Calculated properties

Compound, Symmetry, System, Functional, Remark, Result
rock-salt tin selenide, No. 225, -, r2SCAN+rVV10, -, calculated gap between filled and empty levels 0.038 eV
SrLa4Pt4(100) surface, No. 87, 9.5 Å thick, HSE06 hybrid DFT, doubtful: it includes the strain energy of another functional's geometry, surface energy 0.66 J/m²